B1WC gives BaAu$_{2}$SnS$_{2}$Se$_{2}$ (C2) an atomic volume of 27 Å³ per atom.